First-principles data

## cubic Y2O3 (space group Ia-3), F on O's site next to interstitial H, charge -1, spin 1/2, about C1 symmetry, nucleus: O with 4 Y at 2.22 to 2.30 Å, 4.05 Å from the atom with the most spin
HSE results
¹⁷O HFC principal value Aii (lowest in magnitude): -11.2 MHz
¹⁷O HFC principal value Aii (second largest in magnitude): -11.6 MHz
largest-magnitude principal value of the ¹⁷O hyperfine tensor: -21.8 MHz
core-polarization contribution to the ¹⁷O isotropic hyperfine coupling constant: 2.17 MHz

## HfO4Zr (space group Pc, monoclinic), complex of Ti on the Hf site and Al on the Zr site, polar orthorhombic phase, Hf and Zr in alternate (001) planes, charge 0, spin 1/2, about C1 symmetry, nucleus: O with 1 Al at 1.98 Å, 1 Zr at 2.03 Å and 1 Hf at 2.14 Å, 2.47 Å from the atom with the most spin
HSE results
remark: a lower, rearranged state exists
¹⁷O HFC principal value Aii (lowest in magnitude): -1.59 MHz
¹⁷O HFC principal value Aii (second largest in magnitude): -1.93 MHz
largest-magnitude principal value of the ¹⁷O hyperfine tensor: -47.3 MHz
core-polarization contribution to the ¹⁷O isotropic hyperfine coupling constant: 12.7 MHz

## alpha-quartz GeO2, S on the O site, charge +1, spin 1/2, about C1 symmetry, nucleus: O with 2 Ge at 1.72 to 1.77 Å, 3.09 Å from the atom with the most spin
HSE results
remark: a lower, rearranged state exists
¹⁷O HFC principal value Aii (lowest in magnitude): 3.04 MHz
¹⁷O HFC principal value Aii (second largest in magnitude): 3.46 MHz
largest-magnitude principal value of the ¹⁷O hyperfine tensor: -4.50 MHz
core-polarization contribution to the ¹⁷O isotropic hyperfine coupling constant: 1.81 MHz

## corundum (Al2O3), complex of La on the Al site and Ga on the Al site, charge -1, spin 1/2, about C1 symmetry, nucleus: O with 3 Al at 1.84 to 1.97 Å, 2.28 Å from the atom with the most spin
HSE results
remark: this charge is never the stable one
¹⁷O HFC principal value Aii (lowest in magnitude): -42.0 MHz
¹⁷O HFC principal value Aii (second largest in magnitude): -42.1 MHz
largest-magnitude principal value of the ¹⁷O hyperfine tensor: -57.2 MHz
core-polarization contribution to the ¹⁷O isotropic hyperfine coupling constant: 3.21 MHz

## monoclinic ZrO2 (space group P21/c), Al on Zr's site next to C on O's site, charge 0, spin 1/2, on the O site with 3 Zr at a mean 2.09 Å, about C1 symmetry, nucleus: O with 3 Zr at 2.03 to 2.17 Å, 2.98 Å from the atom with the most spin
HSE results
remark: this charge is never the stable one
¹⁷O HFC principal value Aii (lowest in magnitude): -4.58 MHz
¹⁷O HFC principal value Aii (second largest in magnitude): -4.80 MHz
largest-magnitude principal value of the ¹⁷O hyperfine tensor: -12.2 MHz
core-polarization contribution to the ¹⁷O isotropic hyperfine coupling constant: 1.88 MHz

## α-quartz O2Si (space group P3221, trigonal), complex of an interstitial Cu atom and Hf on the Si site, charge 0, spin 1/2, about C1 symmetry, nucleus: O with 1 Si at 1.59 Å and 1 Hf at 1.93 Å, 4.04 Å from the atom with the most spin
HSE results
remark: this charge is never the stable one
¹⁷O HFC principal value Aii (lowest in magnitude): -15.9 MHz
¹⁷O HFC principal value Aii (second largest in magnitude): -16.1 MHz
largest-magnitude principal value of the ¹⁷O hyperfine tensor: -18.7 MHz
core-polarization contribution to the ¹⁷O isotropic hyperfine coupling constant: 0.04 MHz

## monoclinic HfO2 (space group P21/c), La on Hf's site next to Y on Hf's site, charge -1, spin 1/2, about C1 symmetry, nucleus: O with 3 Hf at 2.13 to 2.21 Å and 1 La at 2.43 Å, 4.44 Å from the atom with the most spin
HSE results
remark: this charge is never the stable one
¹⁷O HFC principal value Aii (lowest in magnitude): -1.20 MHz
¹⁷O HFC principal value Aii (second largest in magnitude): -1.25 MHz
largest-magnitude principal value of the ¹⁷O hyperfine tensor: -7.63 MHz
core-polarization contribution to the ¹⁷O isotropic hyperfine coupling constant: 1.72 MHz